crystal; symmetry; theory; MCA constant K from self-consistent r2SCAN calculations [MJ/m³]; MCA energy per magnetic atom calculated self-consistently with r²SCAN [meV]
ThMnGe; #129; r2SCAN with spin-orbit coupling, self-consistent; 2.90; 1.172